DFT results

Co2NiAgAl4 [#65], (100)-oriented surface, film thickness 12.1 Å by DFT-r2SCAN => mean distance to the nearest neighbour 2.459 Å, distance between the film's outermost nuclei 11.41 Å, shortest distance between two atoms 2.390 Å
MgIrZn2 [I4/mmm] by MACE-MPA-0 (machine-learned potential) => bulk modulus 117 GPa
Y2Re3NiSi4 [#115] by PBEsol+DMFT => calculated band gap 0.0 eV
Sc6RuP2 [P-62m], (10-10) surface, 18.5 Å film by DFT-r2SCAN => mean distance to the nearest neighbour 2.707 Å, distance between the film's outermost nuclei 17.12 Å, shortest distance between two atoms 2.596 Å
Ga4B3P7 [#8], neutral V(P) defect (site 5 of 7), 42-atom cell, chemical potentials of the pure elements by r2SCAN+D3(BJ) => formation energy 3.1 eV
AgHS [#39], 2D slab, 2 monolayers by HISS => electron affinity 3.4 eV
K3ScCl6 [R-3], Ti substituting for Sc, 1 in 4 by PET-OMat-S (machine-learned potential) => substitution energy 2.3 eV
Ta2PdSe6 [#12], S(Se) defect (site 2 of 3), 1/18 substitution by rev-vdW-DF2 (remark: doubtful: it includes the strain energy of another functional's geometry) => substitution energy -0.6 eV